{"compound": "B3N2P", "space_group": "I-4m2", "method": "PBEsol on HSE06 bands + SOC", "remark": "doubtful", "hole mobility at 300 K (along c) [cm²/(V s)]": 37.89}
{"compound": "wurtzite BP", "space_group": "P6₃mc, No. 186", "system": "8 GPa", "measured": "BP (zincblende, F-43m) at ambient pressure: hole mobility = 500 cm²/(V s) (300 K, heavy holes)", "method": "PBEsol on HSE06 bands + SOC", "hole mobility at 300 K (along c) [cm²/(V s)]": 1591}